Computed values

RhIn in R-3m; optB88-vdW; density of states within about 0.4 eV of the Fermi level: 0.542 states/eV per atom
AuZn in No. 129; DFT-r2SCAN; density of states within about 0.4 eV of the Fermi level: 0.307 states/eV per atom
ZnBeAsH in No. 156; DFT-HSE06; density of states within about 0.4 eV of the Fermi level: 0.130 states/eV per atom
Sr4CoAu in P4/mmm; HSEsol; density of states within about 0.4 eV of the Fermi level: 0.800 states/eV per atom; largest spin moment on one atom: 2.060 μB
PdPt5Ag2 in P2/m; DFT (LDA); density of states within about 0.4 eV of the Fermi level: 1.178 states/eV per atom
Sc5FeSe6 in No. 162; PBEsol+SOC (remark: not the ground state); density of states within about 0.4 eV of the Fermi level: 0.653 states/eV per atom; largest spin moment on one atom: 2.559 μB; largest orbital moment on one atom, in size: 0.120 μB
Y3Bi5O4 in C2; r2SCAN+D3(BJ)-ATM; density of states within about 0.4 eV of the Fermi level: 0.329 states/eV per atom
PtSi2 in No. 64, constrained to the NiSi2 lattice; DFT-HSE06; density of states within about 0.4 eV of the Fermi level: 0.181 states/eV per atom
Ni6Ga4AlIn in No. 139; vdW-DF2; density of states within about 0.4 eV of the Fermi level: 0.423 states/eV per atom
ordered TiNbSe0.5S0.5 in No. 74, [010], [001] shear strain component = +2.25%; r2SCAN+D3(BJ); density of states within about 0.4 eV of the Fermi level: 0.589 states/eV per atom; energy relative to the unstrained cell: 1.011 meV/atom; shear stress: 0.834 GPa
Ta2ZrN3 in No. 190; WC; density of states within about 0.4 eV of the Fermi level: 0.250 states/eV per atom
ordered Zr4Hf0.5Ti0.5Ga in No. 139; DFT-r2SCAN; density of states within about 0.4 eV of the Fermi level: 1.125 states/eV per atom; highest zone-centre vibration of the computed cell: 218.0 cm⁻¹; energy of mixing from Zr4TiGa and Zr4HfGa in the P4/mmm structure: 2.128 meV/atom